Simulation summary

non-crystalline InGaZnO4, O atom (neighbours Ga at 1.85 Å (which has 3 O), Zn at 2.02 Å (4 O), In at 2.20 Å (5 O), Zn at 2.29 Å (4 O); 2.61 Å from the defect) at an O vacancy (charge +1; the missing O was bonded to 1 In, 1 Ga and 1 Zn; nearest metals Ga at 1.9 Å, Zn at 2.3 Å, In at 2.5 Å, Zn at 3.2 Å and In at 3.4 Å) by HSE06 on r2SCAN geometries (remark: not checked against measurements; a learned potential made the glass; it may ionize in a larger cell; this form is never the stable one in HSE06) -> isotropic component of the ¹⁷O hyperfine tensor -81.0 MHz, ¹⁷O hyperfine tensor eigenvalue closest to zero -71.0 MHz, ¹⁷O HFC tensor principal value of intermediate magnitude -71.0 MHz, ¹⁷O hyperfine tensor eigenvalue of greatest magnitude -101 MHz